AgTaWO6 (space group Ima2) / HSE06 / theoretical smallest valence-to-conduction band separation at the same k-point 4.20 eV
Bi2SnSe4 (space group R-3m) / HSE06 / theoretical smallest valence-to-conduction band separation at the same k-point 0.61 eV